First-principles data

We ran r²SCAN+D3(BJ) on a (112̄0)-oriented V₄GaGeC₂ surface in P6̄m2 (d_slab = 5.9 Å) and found that its work function is 4.05 eV. We ran DFT-HSE06 on a (110)-oriented Mg₂NiAg surface in Fm3̄m (d_slab = 8.9 Å) (remark: doubtful) and found that its work function is 3.93 eV.